DFT results

PBEsol gives GaAlNAs (P3m1) (remark: doubtful: differences from other cells or methods may come from unequal k-meshes, smearings or other settings; without LO-TO splitting) a top zone-centre optical mode of 531 cm-1.